formula  symmetry  method  remark  onset of direct absorption at 1 per μm [eV]  calculated onset above band gap [eV]  onset of direct absorption at 10 per μm [eV]  direct absorption at 589 nm [per μm]  efficiency of an ideal solar cell 0.5 μm thick by direct absorption [%]
K2AgH3  Cmce, no. 64  r2SCAN shifted to the HSE06 gap  -  3.96  0.18  4.22  0.00  0.0
Rb2ZrMo3O12  C2/c, no. 15  r2SCAN shifted to the HSE06 gap  -  5.17  0.10  5.35  0.00  0.0
DyMoO4Br  P-1  r2SCAN shifted to the HSE06 gap  4f levels left out  3.92  0.99  4.40  0.00  0.5
LiCdMoF6  P-31c, no. 163  r2SCAN+U shifted to the HSE06 gap  -  4.51  1.11  7.30  0.00  0.2
Ba2SrPuO6  P2_1/c, no. 14  r2SCAN shifted to the HSE06 gap  -  3.71  0.89  4.30  0.00  1.7
Cm(IO3)3  P21/c  r2SCAN shifted to the HSE06 gap  -  4.95  0.11  5.32  0.00  0.0
NiScF6  R-3  r2SCAN+U shifted to the HSE06 gap  -  3.68  0.11  3.83  0.00  0.6
RbZnBr3  Cmc2_1, no. 36  r2SCAN+rVV10 shifted to the HSE06 gap  -  4.87  0.06  5.49  0.00  0.0
C10H12AgN7O3  P-1, no. 2  r2SCAN+rVV10 shifted to the HSE06 gap  -  3.82  0.03  4.45  0.00  0.2
Yb(SeO3)F  P2_1/c, no. 14  r2SCAN shifted to the HSE06 gap  -  4.02  0.04  4.14  0.00  0.0
C12H8Br2N2O2Ru  Pc, no. 7  r2SCAN+rVV10 shifted to the HSE06 gap  -  3.19  0.11  3.38  0.00  2.4
Cs3TlCo2F8  P-3m1, no. 164  r2SCAN+U shifted to the HSE06 gap  -  5.15  0.06  5.79  0.00  0.0